* cubic cadmium telluride, Si_{Te}, 1 out of 16: r2SCAN meta-GGA (remark: doubtful) total magnetic moment per cell 0.243 μ_B, maximum atom-resolved spin moment 0.034 μ_B